- Cu_Si at the coincidence interface of tetragonal MoSi2(110) with 3C-SiC(111) terminated by Si, one solute per 0.71 nm² of interface, lattice-matched at 4:9 surface cells with a 0.1° twist, mismatch strain of -2% and -2.3% taken up by SiC: DFT-r2SCAN (remark: not checked against measurements; an idealized interface, with no sites tried inside the SiC) min E_seg vs. substitutional solute in bulk MoSi2 (E_seg < 0: segregation favored) -0.23 eV